Computed values

When AuBi2 [Pa-3] is calculated with r2SCAN+rVV10, the N(E_F) including spin-orbit coupling is 0.60 per eV per atom.
We ran r2SCAN on HfCo6Zn5 [Cmmm] and found that its N(E_F) including spin-orbit coupling is 0.57 per eV per atom and its SOC-corrected cohesive energy is 3.43 eV atom⁻¹.
We ran r2SCAN+rVV10 on Na3PaTi2Te6 [C2/m] and found that its N(E_F) including spin-orbit coupling is 0.12 per eV per atom.
When tetragonal PaMnAsO [P4/nmm, #129] is calculated with r2SCAN, the N(E_F) including spin-orbit coupling is 0.77 per eV per atom.